Simulation summary

G0W0 with spin-orbit coupling run on Y2Zr4O11 (Cm) finished: calculated E_gap = 6.09 eV